DFT results

Calculations on GaSb/InAsSb (Sb content 50%), (001) orientation, at the in-plane lattice constant of InAs0.5Sb0.5 with HSE06+SOC (remark: a layer has next to no gap) yield a conduction band lineup (InAs0.5Sb0.5 measured from GaSb) of -0.430 eV and a calculated bandgap of InAs0.5Sb0.5 of 0.017 eV.
With r2SCAN+SOC, we obtain for orthorhombic Co2La2SiC (Immm) a Co orbital magnetic moment (spin quantization axis along [1 −3 0]) of 0.042 μ_B and an orbital magnetic moment of cobalt with spins along [1 0.15 0] of 0.045 μ_B.